Formula & System & Functional & Remark & Log10 of the rate constant of the reaction from the adsorbed state in s⁻¹ (250 °C) \\
\hline
non-crystalline Al$_2$O$_3$ with 7.2 surface OH groups per square nanometer & reaction [C6H6N]* + ZnEt2 → Et* + [C6H6N]ZnEt (ZnEt2 = diethylzinc) at a full inhibitor layer of aniline (bound by aniline + OH* → C6H6N* + H2O; 4.5 per nm²), lateral cell area 1.11 nm², under 10 Pa of gas & transition-state theory on rev-vdW-DF2//r²SCAN+rVV10 & not checked against measurements; a higher saddle may lie on the way; one patch of a glass that a learned potential made; the slab has a lower form; with estimated vibrations & -13.9 \\
pristine Ru(0001) & reaction [C4H9S]* + RuCpEt(CO)2 → [C4H9S]Ru(C5H5)Et(CO)* + CO (RuCpEt(CO)2 = dicarbonyl(cyclopentadienyl)(ethyl)ruthenium) at a full inhibitor layer of butanethiol (bound by BuSH → C4H9S* + ½ H2; 5.7 per nm²), less one molecule per cell,, lateral cell area 1.57 nm², under 10 Pa of gas & transition-state theory on optB88-vdW//r²SCAN+rVV10 & not checked against measurements; from a constrained structure, not a true saddle; with estimated vibrations & -15.4 \\